AuAgIr$_2$Y$_4$C$_2$ in I4/mmm, tetragonal by WC (remark: doubtful: it includes the strain energy of another functional's geometry) → formation energy per atom -0.66 eV/atom